DFT results

SiO₂/4H-SiC stack with (0001) and (000-1) interfaces, Si atom (bonded to 3 O at 1.62 to 1.64 Å and 1 C at 1.87 Å; 3.2 Å from the defect's centre; 1.2 Å into the amorphous SiO2 from the interface at the C face (000-1) of 4H-SiC) at interstitial H (charge 0; spin moment 1 μB; 0.3 Å into the amorphous SiO2 from the interface at the C face (000-1) of 4H-SiC) in a stack | HSE06 (remark: one small model of the interface) | q_Si (IAO, ground state) 1.67 e
5-atom Ti nanocluster on the CH₃-capped Si(111) surface, one CH₃ per top Si atom, lowest form found, unreacted with the surface | rev-vdW-DF2 (remark: the same calculation in r2SCAN+rVV10 missed its lab check; an atom lies within the surface; may include a change of the surface itself; includes the cost of raising sunken adatoms to the surface; rests on an intact structure that is metastable against reacting with the surface) | E_b = [n E_adatom/slab − E_cluster/slab − (n − 1) E_slab]/n 0.53 eV | E_detach (one atom to an isolated adatom) 1.80 eV